r2SCAN+D3(BJ) gives a neutral Zn vacancy (VZn) (site 1 of 6) in magnesium zinc oxide (MgZn6O7) (R3m) (42-atom supercell) a total magnetic moment per cell of 1.966 Bohr magnetons and a maximum local spin moment of 0.363 Bohr magnetons.
HSE06 predicts that As substituting for P (AsP) in NaCl-type plutonium monophosphide (site fraction 1/16) has a total magnetic moment per cell of 79.2 Bohr magnetons and a maximum local spin moment of 4.915 Bohr magnetons.
PBEsol gives Sn substituting for Co (SnCo) in rubidium silver cobalt chloride (Rb2AgCoCl6) (Fm-3m) (site fraction 1/4) (remark: doubtful: the moment doesn't fit the electron count, so bands are partly filled on this k-mesh) a total magnetic moment per cell of 7.832 Bohr magnetons and a maximum local spin moment of 2.380 Bohr magnetons.
r2SCAN predicts that Nb substituting for Mg (NbMg) in MgO (magnesium oxide) (Fm-3m) (12.5% Nb doping) has a total magnetic moment per cell of 3 Bohr magnetons and a maximum local spin moment of 1.690 Bohr magnetons.